Computed values

HSE06 hybrid DFT predicts that Y on Zr's site next to a vacancy of O in ZrSiO4 in I41/amd (charge 0, spin 1/2, about Cs symmetry, nucleus: Y with 7 O at 2.17 to 2.37 Å, part of the defect, 3.7 Å from the atom with the most spin) (remark: this charge is never the stable one; the isotropic part lacks core polarization) has a ⁸⁹Y principal hyperfine coupling constant (smallest in magnitude) of -7.22 MHz, an intermediate-magnitude principal value of the ⁸⁹Y hyperfine tensor of -7.48 MHz and a ⁸⁹Y principal hyperfine coupling constant (largest in magnitude) of -13.9 MHz.